Simulation summary

Crystal  Space group  Case  Theory  Remark  Result
Ti2MoNiSi4  Pm  +2.25% shear deformation between [010] and [001]  MACE-MPA-0 (machine-learned potential)  -  energy relative to the unstrained structure 3.016 meV/atom; shear stress component 3.055 GPa
TlScS2  P63/mmc  +2% biaxial strain in the (0001) plane, other dimensions held  PET-OMAD-S (machine-learned potential)  -  energy relative to the unstrained structure 6.797 meV/atom; mean in-plane normal stress in the tension-positive convention 2.345 GPa
PbSnNF  -  2D slab, ε_biax = +2.4% in plane  PET-OMat-S (machine-learned potential)  doubtful: it relaxed to a cell whose proportions differ from the given one's by over 8%  energy relative to the unstrained structure 6.215 meV/atom; avg. in-plane σ_2D (tension > 0) 1.032 N/m
VReS4  -  sheet, +4.5% uniaxial strain along a shortest lattice vector, other dimensions held  DFT-r2SCAN  -  energy relative to the unstrained structure 22.50 meV/atom; in-plane uniaxial stress (+ tensile, − compressive) 5.424 N/m
Ge2SbGaTe5  P3m1  +1.2% biaxial strain in the (0001) plane  rev-vdW-DF2  -  energy relative to the unstrained structure 1.568 meV/atom; mean in-plane normal stress in the tension-positive convention 0.764 GPa
MoGeSi  I4mm  +2% (001) biaxial strain  PET-MAD-S 1.6 (machine-learned potential)  -  energy relative to the unstrained structure 15.28 meV/atom; mean in-plane normal stress in the tension-positive convention 8.502 GPa
In5GaAs6  Cm  +2.4% (001) biaxial strain  AM05  -  energy relative to the unstrained structure 11.13 meV/atom; mean in-plane normal stress in the tension-positive convention 2.585 GPa
SnGe9  Imm2  +2.25% uniaxial strain along [100], other dimensions held  GFN1-xTB (tight binding)  -  energy relative to the unstrained structure 4.240 meV/atom; longitudinal stress in uniaxial tension (+) or compression (−) 2.278 GPa
titanium orthosilicate (TiSiO4)  P63mc  (0001)-plane biaxial strain: +1%, cell clamped out of plane  DFT-PBEsol  doubtful  energy relative to the unstrained structure 2.878 meV/atom
Pt3Cd3Sn2  Pm  (001)-plane biaxial strain: -3%, cell clamped out of plane  MACE-MPA-0 (machine-learned potential)  doubtful: it relaxed to a cell whose proportions differ from the given one's by over 8%  energy relative to the unstrained structure 25.54 meV/atom; mean in-plane normal stress in the tension-positive convention -7.305 GPa
Y166 (YMn6Sn6)  P6/mmm  under uniaxial strain of +2.4% in the [0001] direction  SevenNet-l3i5 (machine-learned potential)  -  energy relative to the unstrained structure 5.767 meV/atom; longitudinal stress in uniaxial tension (+) or compression (−) 4.128 GPa
HfWO5  Pm  +2.25% uniaxial strain along [100]  DFT-PBE  -  energy relative to the unstrained structure 2.605 meV/atom; longitudinal stress in uniaxial tension (+) or compression (−) 2.692 GPa